DFT results

Ta-Rh-Co-Pt compound TaRhCoPt [Pmmm, no. 47], +1% axial strain in the [001] direction by DFT (LDA) -> net magnetic moment 0.0 μB/atom